Simulation summary

compound & space group & theory & result \\
\hline
Ta2VN3 & P-62c & r2SCAN & density 11.78 g/cc; mean nearest-neighbor separation 2.050 Å; cell parameter a 5.119 Å; c 5.651 Å; ⟨d⟩ from the V site to its 6 NNs 2.115 Å \\
Si5C4Ge & I-4 & PBEsol & bulk modulus B 177 GPa \\